Simulation summary

When the (010) surface of LaRhSi2 (Cmcm) (ending in half a plane of Si over La) is calculated with r2SCAN, the electron work function is 3.80 eV.

When the (01-11) surface of HfAl4C4 (P-3m1) (ending in Al over Al, HfC2, Al, Al and C) is calculated with r2SCAN, the electron work function is 3.92 eV.